Calculated properties

When CuAuS2F2 [P2/m] (1 + 1 superlattice) is calculated with HSE06+D3(BJ), the density of states within about 0.4 eV of the Fermi energy is 0.369 states/eV per atom.